{"compound": "Mg-Ni-Ga compound MgNi2Ga", "space_group": "No. 225", "method": "r2SCAN", "shear elastic modulus [GPa]": 45, "Young modulus [GPa]": 121}